We ran GGA-PBEsol on the (10-10) trigonal Ba₂TiNbS₆ surface in P-3m1 (slab thickness = 11.7 Å) and found that its work function is 3.8 eV.
When the (0 0 1) monoclinic FeTi₂S₄ surface in C2/m (slab thickness = 15.0 Å) is calculated with r²SCAN (remark: doubtful), the work function is 5.0 eV.
When the (010) surface of WP2 in Cmc21 (16.7 Å film) is calculated with GGA-PBE, the work function is 5.0 eV.
When the (11-20) surface of Fe2SeTe in P-6m2 (5.8 Å film) is calculated with GGA-PBEsol, the work function is 4.7 eV.